DFT results

| Crystal | Symmetry | Theory | Remark | m$_{e}$* [m₀] |
|---|---|---|---|---|
| GeBi$_{2}$Se$_{4}$ | R3m | rVV10 | doubtful: the gap is so narrow that the bands may be inverted | 4.44 |
| PbCd$_{5}$Se$_{6}$ | R3 | mBJ | - | 0.27 |
| AuAlI$_{4}$ | I$\bar{4}$ | N12 | - | 0.41 |
| Cs$_{2}$SrCaI$_{6}$ | Fm$\bar{3}$m | r²SCAN | - | 0.49 |